- Ru₂Al₃ (I4/mmm), indium diffusing by the vacancy mechanism, substitutional on the Al site, paired with V_Al: optB86b-vdW on r²SCAN geometries (remark: not checked against measurements) impurity–vacancy binding energy (positive if attractive) 0.24 eV
- TiB₂ (P6/mmm), gallium interstitial: RPBE on r²SCAN geometries (remark: not checked against measurements; may not be converged with the cell's size; it pushes an atom of B off its site) Ga defect formation energy (reference: elemental bulk Ga) 9.13 eV
- amorphous In-Ga oxide (In:Ga = 1:1), O atom (bonded to 3 In and 1 Ga; 3.07 Å from the defect) at an O vacancy (charge 0; the missing O was bonded to 3 In and 1 Ga; nearest metals In at 1.7 Å, Ga at 1.8 Å, In at 2.2 Å, In at 2.6 Å and Ga at 3.0 Å): r2SCAN meta-GGA (remark: not checked against measurements; a learned potential made the glass; with the core hole its sign may differ) initial-state ΔBE(O 1s) vs. the O mean in the defect-free film -0.18 eV, initial-state O 1s core-level binding energy shift relative to the same atom in the defect-free structure 0.03 eV
- 2H-WSe₂, selenium-site chlorine, N↑ − N↓ equivalent to 0 μB at q = +1 and 1 μB at q = 0: HSE06 hybrid DFT (remark: such values missed their lab check) Franck–Condon energy EFC in final charge state +1, from the ground-state geometry of initial charge state 0 0.42 eV, S (q = +1, from the q = 0 geometry) 16, effective phonon energy at charge +1, +1/0 configuration coordinate 27 meV, effective phonon energy at charge 0, +1/0 configuration coordinate 15 meV, emission linewidth at 0 K for hole capture by the 0 charge state 0.22 eV
- amorphous SiO₂ with a surface OH density of 4.1 nm⁻², band of the bend of OH bonded to Si (mixed with the Si-O stretch of O bonded to Hf and Si; Si-O stretch of OH bonded to Si; the higher in wavenumber of 2 such; one mode per cell) at the reacting site after the step O-H* + (O)2Hf(C5H5)(NMe2)* → (O)3Hf(C5H5)* + HNMe2 (earlier: HfCp(NMe2)3 binds at O-H and loses NMe2 as HNMe2, then the grafted group loses NMe2 as HNMe2 to another O-H), cell covering 1.5 square nanometres: DFT (PBEsol) (remark: such values missed their lab check in r2SCAN+rVV10; one small patch, and a learned potential made the glass; the product may have lower forms) harmonic frequency 995 cm^-1
- TaB₂ (P6/mmm), fluorine interstitial, HF and H₂ partial pressures of 1 bar each, compound formation neglected: RPBE on rescaled r²SCAN geometries (remark: not checked against measurements; the real crystal is probably full of vacancies, unlike this ideal one) base-10 logarithm of the solid solubility of fluorine at 100 °C in atoms per matrix atom -90.7, base-10 logarithm of the solid solubility of fluorine at 400 °C in atoms per matrix atom -52.4, base-10 logarithm of the solid solubility of fluorine at 800 °C in atoms per matrix atom -34.6
- clean NiAl(110) surface, ordered monolayer of the carboxylic acid C7H6O2 (R-COOH → RCOO* + ½ H2, R = phenyl), packing density 4.33 molecules/nm², 2 per supercell: rev-vdW-DF2 (remark: not checked against measurements) energy of reaction per attached molecule starting from the unfunctionalised substrate and the gas (negative if downhill) -1.89 eV, area-normalized reaction energy with respect to the uncoated substrate and the vapor (negative values favorable) -8.2 eV/nm², bare-substrate work function 4.92 eV
- wurtzite Al₀.₆₇Sc₀.₃₃N(0001) capacitor with Ru(0001) electrodes under short-circuit boundary conditions, 8 cation planes thick, ordered alloy with zigzag chains of the rarer cation, hcp Ru strained to fit the film, abrupt single-domain model, with 1/3 N removed for each outermost cation at its top interface, polarized away from the top interface: PBEsol on r²SCAN+rVV10 geometries (remark: the same calculation in HSE06 missed its lab check) Schottky barrier for electrons ΦBn (P away from the contact) 1.05 eV, Φn (P pointing toward the interface) 1.47 eV, Φp (P pointing away from the interface) 1.79 eV, p-type SBH (polarization into the interface) 1.37 eV
- sapphire (Al₂O₃), aluminum-site zirconium paired with aluminum-site zinc, charge +1, spin 1/2, about C1 symmetry, nucleus: Zn with 5 O at 1.88 to 2.23 Å, part of the defect, 2.41 Å from the atom with the most spin: DD-PBE0 on HSE06 geometries (remark: the isotropic part lacks core polarization) ⁶⁷Zn isotropic hyperfine interaction A_iso -17.5 MHz, b(⁶⁷Zn) (hyperfine convention A∥ = a + 2b) 2.76 MHz
- HfSiO₄ (I4₁/amd), hafnium-site tin, N↑ − N↓ equivalent to 0 μB at q = 0 and 1 μB at q = -1: HISS (remark: one charge is never the lowest (negative U); such values missed their lab check) Franck–Condon energy EFC in final charge state 0, from the ground-state geometry of initial charge state -1 1.54 eV, S (q = 0, from the q = -1 geometry) 28, effective phonon energy at charge 0, 0/-1 configuration coordinate 51 meV, Franck–Condon energy EFC in final charge state -1, from the ground-state geometry of initial charge state 0 1.58 eV, S (q = -1, from the q = 0 geometry) 30, effective phonon energy at charge -1, 0/-1 configuration coordinate 48 meV
- zinc blende AlN with C on 2.08% of the anion sites and O on 2.08% of the anion sites, σ = 0, Al₄₈CN₄₆O supercell: DFT-LDA (remark: not checked against measurements) lattice parameter a 4.347 angstrom
- H-WTe₂ monolayer on polar monolayer Ga₂S₃ with the α-In₂Se₃ structure, 1×1 on 1×1 cells, the polar layer strained to fit, the polar layer's dipole away from H-WTe2, which lies on its sixfold side: r²SCAN+rVV10 (remark: not checked against measurements) interlayer binding energy 20.25 meV/Å², interlayer gap Δz between the interfacial atomic planes 3.310 angstrom, electrostatic potential step ΔV (upper minus lower vacuum) -1.460 V, electron transfer from the polar layer to H-WTe2 -5.86 ×10¹² cm⁻²